First-principles data

compound & symmetry & case & theory & remark & result \\
\hline
orthorhombic C$_{6}$H$_{2}$Br$_{2}$N$_{2}$O & P2$_{1}$2$_{1}$2$_{1}$ & under 4 GPa pressure & DD-r²SCANH & - & theoretical smallest direct gap 3.575 eV \\
monoclinic C$_{4}$H$_{9}$Cl$_{2}$F$_{3}$O$_{3}$PSSb & P2$_{1}$/c & - & HSE06+D3(BJ) & doubtful: the cell isn't fully relaxed & theoretical smallest direct gap 5.239 eV; hole mass (harmonic mean over directions) 3.448 m_e \\
tetragonal TaVP$_{2}$O$_{10}$ & P4mm & - & DD-RSH-CAM & - & theoretical smallest direct gap 4.749 eV; median energy of the optical transitions 10.72 eV \\
tetragonal GeS$_{2}$ & P4$_{2}$/nmc & - & rVV10 & - & theoretical smallest direct gap 0.908 eV \\